crystal & symmetry & system & method & remark & result \\
\hline
gas-phase dissociative electron attachment e⁻ + MgEt(OH) → MgEt⁻ + OH & - & - & CCSD(T)//ωB97X-D3(BJ) & not checked against measurements & thermochemical threshold energy at 0 K 3.88 eV \\
amorphous HfO2 with 6.7 OH per nm² & - & acetylacetone (enol) adsorbed, 1.19 nm² cell & ωB97M-V//r²SCAN+rVV10 & not checked against measurements; one patch of a glass that a learned potential made & molecular adsorption energy (negative if bound) -1.52 eV \\
gas-phase reaction SiH3(OEt) → SiH3(OH) + C2H4 & - & - & ωB97M(2)//PBE0-D3(BJ) & not checked against measurements & reaction enthalpy at 298 K 59.5 kJ/mol \\
SiHI_ads → SiH_ads + I_ads on silicon-terminated tetragonal WSi$_2$(112) & - & - & RPBE//rev-vdW-DF2 & no saddle was found on the path & energy of the proposed path's top above the adsorbed reactant 0.10 eV \\
CCHCHCHC adsorbed on Cu(111) & - & - & r²SCAN+rVV10//rev-vdW-DF2 & the same calculation in rev-vdW-DF2 missed its lab check & formation energy (against CH4(g) and H2(g)) 8.07 eV \\
dried amorphous SiO2, with strained, exposed Si and 1.4 free OH per nm² & - & C atom (in C3H9Si; bonded to 3 H and Si; one of 3 alike) of reacted SiHMe3 (split into C3H9Si (on O) and H (on Si)), coverage 0.69 per nm² & HSE06 ΔSCF on r²SCAN+rVV10 geometries & its lab check passed, but had no case like this; one small patch, and a learned potential made the glass; the surface is metastable, as it has a lower form; other products may be lower & core-level C 1s binding energy (from the vacuum level of the adsorbate-free surface, calibrated to one measured line) 289.67 eV \\
hydrogenated amorphous silicon carbon nitride (SiCN:H) with 39 at.% H (model composition Si$_{36}$N$_{22}$C$_{28}$H$_{54}$) & - & one CO molecule, one amorphous cell, at the diffusion path's bottleneck, nearest atom 2.1 Å from its center in the gas-free matrix, minimum penetrant–matrix distance O–H 2.32 Å & rev-vdW-DF2 on r²SCAN+rVV10 geometries & not checked against measurements; the glass is a bond-switching model; for the intact gas, which may also react with the glass & barrier to permeation (highest point of the easiest path through the glass, relative to the free gas) 0.11 eV; barrier to diffusion (highest point of the easiest path through the glass, relative to the lowest site) 0.40 eV \\
the reaction CH3CH2CH2CH2* → CH3CH2CH2CH* + H* on Ru(0001) & - & - & optB88-vdW//rev-vdW-DF2 & the same calculation in rev-vdW-DF2 missed its lab check & activation barrier from the adsorbed reactant 0.39 eV \\
zinc-blende SiGe & F-43m, no. 216 & Se on the Si site, an ordered alloy, charge 0, atom: Ge with 3 Si at 2.38 Å and 1 Se at 2.58 Å, 2.6 Å from the defect & HSE06 ΔSCF on r²SCAN geometries & such values missed their lab check; one k-point can split like atoms by about 0.3 eV & core-level Ge 2p binding-energy shift (relative to the perfect crystal) 0.00 eV \\
Nb at the Σ11 (113)[1-10] symmetric tilt grain boundary in bcc Mo & - & most stable site, one solute atom per 0.99 nm² & r2SCAN & - & shortest Nb-Mo distance from the solute 2.70 Å; Bader charge of the Nb solute 0.90 e; Voronoi volume of the Nb solute 20.2 Å³ \\
amorphous Si$_3$N$_4$ surface with 4.3 NH$_2$ nm⁻² and 4.3 NH nm⁻² & - & reaction N-H* + HfI4 → N-HfI3* + HI at a full inhibitor layer of butanal (bound by butanal → C4H8O*; 0.9 per nm²), lateral cell area 1.16 nm², under 10 Pa of gas & transition-state theory on optB88-vdW//r²SCAN+rVV10 & not checked against measurements; its edge-sharing tetrahedra may be unusually reactive; one patch of a glass that a learned potential made; other bonds change too; the slab has a lower form; with estimated vibrations & log10 of the reverse rate constant in s⁻¹ (250 °C) 7.5; Arrhenius activation energy of desorption of the gaseous product (250 °C) 0.76 eV; log10 of the rate constant of desorption of the gaseous product in s⁻¹ (250 °C) 8.5 \\
monoclinic ScAl$_7$N$_8$ & Cm, no. 8 & La on the Al site, ordered alloy, Wyckoff position 2a, coordinated by 4 N at an average distance of 1.91 Å & HSE06 & a charge may not be stable & lowest stable charge -1 e \\
hexagonal RbAu$_4$In$_6$ & P-6m2, no. 187 & structure optimized with r2SCAN & r²SCAN + Boltzmann transport with a constant mean free path & not checked against measurements & transverse orbital magnetoresistance Δρ/ρ (averaged over three axes, with field times mean free path at 100 T nm) 3.8 %; transverse orbital magnetoresistance Δρ/ρ (averaged over three axes, with field times mean free path at 1000 T nm) 82 %; longitudinal orbital magnetoresistance Δρ/ρ (averaged over three axes, with field times mean free path at 100 T nm) 1.4 %; longitudinal orbital magnetoresistance Δρ/ρ (averaged over three axes, with field times mean free path at 1000 T nm) 22 % \\
(110)-oriented MgF$_2$ surface & - & reaction Mg(NMe2)* + F* → Mg vacancy + MgF(NMe2)(g) at a top Mg atom (originally bonded to 5 F), 1.58 nm² slab cell & HSE06-D3(BJ)//r²SCAN+rVV10 & not checked against measurements & desorption energy of the etch product 4.94 eV \\
wurtzite AlN with La on 8.33% of the cation sites & - & (0001) film at -2% biaxial strain, one quasi-random Al44La4N48 cell, single domain & LDA & not checked against measurements & elastic constant C11 352 GPa; elastic constant C12 166 GPa; elastic constant C13 120 GPa; elastic constant C33 368 GPa; elastic constant C44 83 GPa \\
near-interfacial V_O in an amorphous Al$_2$O$_3$/SiO$_2$ bilayer, both layers amorphous & - & 0.6 Å from interface 1 in a-Al$_2$O$_3$, coordinated by 1 Al and 1 Si & TASK & one site in one model; shallow levels aren't counted; a lower structure may be missing & stable charge with the Fermi level at the VBM of amorphous Al2O3 2 e; stable charge with the Fermi level at the CBM of amorphous Al2O3 0.00 e \\
clean AlAs (110) & - & reaction In(CH3)3(g) → In(CH3)2* + CH3* (dissociative adsorption; In(CH3)2 goes to the As atom and CH3 to the Al atom) at two bonded surface atoms (bare Al and bare As), in-plane supercell area 1.36 nm² & r²SCAN+rVV10 & this method missed its lab check on barriers; a lower path may exist; no saddle was found & activation barrier (from the start of the path) 0.00 eV \\
HfZrO4 & Pc & F on O's site, polar orthorhombic phase, Hf and Zr in alternate (001) planes, charge -1, on the O site with 2 Zr at 2.03 to 2.16 Å and 1 Hf at 2.13 Å, atom: F with 2 Zr at 2.21 to 2.24 Å, 1 Hf at 2.26 Å and 6 O at 2.44 to 2.84 Å, part of the defect & HSE06 ΔSCF on r²SCAN geometries & such values missed their lab check, which had only other elements & core-level F 1s binding-energy shift (relative to F on O's site at charge +1) -0.53 eV \\
gas-phase dissociation Cu(OMe)2⁺ → Cu(OMe)⁺ + OCH3 & - & - & ωB97M-V//ωB97X-D3(BJ) & not checked against measurements; a ground state's spin is unsure & dissociation energy at 0 K 2.04 eV \\
SiMe3(OEt) adsorbed on bare monoclinic WO3(001) & - & associative (non-dissociative) adsorption at 0.92 nm⁻² & r²SCAN+rVV10 & not checked against measurements; at best metastable, as a reacted form is lower in r2SCAN+rVV10 & adsorption energy (negative if bound) -0.82 eV \\
substrate-free ZrO$_2$ film 6 cation layers thick, cut parallel to the (110) plane of the tetragonal P42/nmc crystal & - & indexing cell 3.6 Å × 3.6 Å × 5.2 Å, HCl uptake of 2 per 26 Å² per side & HSE06 on r²SCAN+rVV10 geometries & this method missed its lab check; it may have no barrier to the lower form; sensitive to the arrangement of H; only metastable; the k-mesh can miss a band edge & ionisation energy (from the bulk band edge, mean of both faces) 9.73 eV \\
AlN & - & As on the Al site, charge +1, spin 1/2, about Cs symmetry, nucleus: As with 4 N at 1.92 to 2.04 Å, part of the defect, 2.04 Å from the atom with the most spin & HSE06 & this charge is never the stable one; the sign means little, as η is near 1 & quadrupole coupling eQVzz/h of ⁷⁵As -13.4 MHz; field-gradient asymmetry η 0.91 \\
monoclinic InGaZnO$_4$ & P2/m, no. 10 & Al on the Zn site paired with the O self-interstitial, Ga and Zn ordered in rows, charge +1, C1 symmetry, local vibrational mode: the highest of 4, mainly a stretch of O-O & RPBE at r²SCAN's lattice & its lab check passed, but had no case like this & harmonic wavenumber 910 cm-1 \\
near-interfacial V_O in an amorphous ZrO$_2$/Al$_2$O$_3$ bilayer, both layers amorphous & - & d = 5.4 Å from interface 1 into a-ZrO$_2$, local coordination 3 × Zr & r2SCAN & one site in one model; a metastable level in HSE06; the glass itself may hold the carrier; a lower structure may be missing; the same calculation in HSE06 missed its lab check & transition level above valence band of amorphous ZrO2 (+2/+1) 3.33 eV \\